Task: estimate the GFN1-xTB (tight binding) result for orthorhombic SnSi₇ (Pmm2, No. 25).
Answer: average volume per atom 23.0 Å³ per atom

Q: What does MVS give for monoclinic InAlSc₂YN₅ (Cm, No. 8)?
A: The harmonic average of the effective mass of holes over crystal directions is 0.554 mₑ.

Task: estimate the r2SCAN result for cubic Sn₂Rh (Fm-3m, No. 225).
Answer: average DOS within approximately ±0.2 eV of the Fermi level 0.362 states/eV per atom and mean Fermi velocity ⟨v_F⟩ 8.924 10⁵ m/s

Q: What does PBEsol give for CuBr3 (R-3m) (remark: without LO-TO splitting)?
A: The highest Γ-point phonon frequency is 180 1/cm.

Task: estimate the PBEsol+SOC result for monoclinic PbThRbCsS₄ (P2/m, No. 10) (remark: doubtful: it includes the strain energy of another functional's geometry).
Answer: enthalpy of formation -1.38 eV per atom

Q: What does r2SCAN+D3(BJ)-ATM give for monoclinic ZnC₄H₄S₄ (C2, No. 5)?
A: The theoretical band gap is 2.55 eV.

Task: estimate the PET-OMat-S (machine-learned potential) result for rhombohedral Ni₄SeTe₃ (R3m, No. 160).
Answer: C11 75.43 GPa, C12 78.89 GPa, C13 62.58 GPa, C33 96.71 GPa and C44 -8.09 GPa

Q: What does r2SCAN give for trigonal AgYSeS (P3m1, No. 156) ((0001) plane strained biaxially by +0.5%)?
A: The average volume per atom is 24.9 Å³ per atom.

Q: What does RS-DDH+SOC give for rhombohedral Sc₂OSeF₂ (R-3m, No. 166)?
A: The theoretical band gap is 2.66 eV.

Q: What does HSE06 give for trigonal Ga₂B₄As₃Sb₃ (P3m1, No. 156) (+2% biaxial strain parallel to (0001), zero out-of-plane strain)?
A: The theoretical band gap is 0.71 eV.

Q: What does PBEsol+DMFT give for monoclinic Ti₂VSe₄Te₂ (C2/m, No. 12)?
A: The largest lasting magnetic moment of any d shell in the paramagnetic regime is 1.259 Bohr magnetons, the largest instantaneous d-shell magnetic moment is 2.127 Bohr magnetons and the quasiparticle mass renormalization is 1.913.

Task: estimate the r2SCAN result for tetragonal Al₄GaAs₂P₃ (I-4m2, No. 119) (remark: without LO-TO splitting).
Answer: highest Γ-point phonon frequency 463 1/cm

Q: What does sX-LDA give for zinc-blende BeS ((110) plane strained biaxially by +2%)?
A: The lowest optical-branch frequency at the BZ center (negative for an imaginary mode) is 553.7 1/cm.

Task: estimate the r2SCAN result for WRu2Ag (Ama2).
Answer: average DOS within approximately ±0.2 eV of the Fermi level 0.772 states/eV per atom

Q: What does PET-OMAD-S (machine-learned potential) give for orthorhombic Ga₂SrSe₂Te₂ (Cccm, No. 66)?
A: The enthalpy of formation is -0.87 eV per atom.

Q: What does HSE06 give for tetragonal HgBeGe₂P₄ (I-4, No. 82)?
A: The theoretical lowest direct bandgap is 1.861 eV, the harmonic average of the effective mass of holes over crystal directions is 0.223 mₑ, the Hill shear modulus is 54.78 GPa, the Hill-averaged Young's modulus is 135.2 GPa, the C11 is 135.7 GPa and the C12 is 57.68 GPa.

Task: estimate the LDA result for orthorhombic Au₂Pd₃Zr (Cmmm, No. 65).
Answer: average DOS within approximately ±0.2 eV of the Fermi level 0.359 states/eV per atom

Task: estimate the HSE06 result for monoclinic Hg₂Pb₄S₃Se₃ (C2/m, No. 12) (remark: doubtful).
Answer: theoretical lowest direct bandgap 0.543 eV

Q: What does PET-OMAD-S (machine-learned potential) give for tetragonal Zn₆In₃MgCa₂ (I4mm, No. 107)?
A: The enthalpy of formation is -0.09 eV per atom.

Task: estimate the PBEsol result for tetragonal PdTiZr (P4/mmm, No. 123).
Answer: ρ(300 K) 32.8 μΩ cm

Q: What does PBEsol give for cubic SnAgPdZr (F-43m, No. 216)?
A: The average volume per atom is 18.2 Å³ per atom.

Task: estimate the PET-OMAD-S (machine-learned potential) result for tetragonal PbCdAs₂ (P-4m2, No. 115).
Answer: bulk modulus B 47 GPa

Task: estimate the r2SCAN result for tetragonal In₂AgSrGe (I4mm, No. 107).
Answer: phonon-induced electrical resistivity parallel to the basal plane at 300 K 12.08 μΩ cm, c-axis electron-phonon resistivity at 300 K 67.48 μΩ cm, EPC constant λ 0.257 and mean free path of electrons at 300 K 17.94 nm

Task: estimate the r2SCAN result for rhombohedral Pt₄S₇Te (R3m, No. 160).
Answer: C33 111.1 GPa, C44 28.09 GPa, polycrystalline Poisson's ratio ν (Hill average) 0.286, v_L (polycrystal) 3.653 km/s, v_t (polycrystal) 1.998 km/s and Debye temperature derived from elastic moduli 237.5 K